DFT results

hexagonal Pt$_{13}$Ag$_{3}$ (space group P$\bar{6}$m2), iridium-for-platinum substitution (next to 2 Ag and 10 Pt), 1 in 26; HSE06 (remark: doubtful: it includes the strain energy of another functional's geometry); energy of substitution 0.54 eV
tetragonal Mg$_{3}$Pt$_{12}$Ge (space group P4/mmm), cadmium-for-magnesium substitution (site 1 of 2), 1 in 6; r2SCAN; energy of substitution 1.62 eV
HfSiC2 (space group P63mc), Sn substituting for Si (site 2 of 2), 1 in 12; r2SCAN; energy of substitution 1.14 eV
Fe2Rh6B (space group Fm-3m), C substituting for B, 1 in 4; PBEsol; energy of substitution 0.89 eV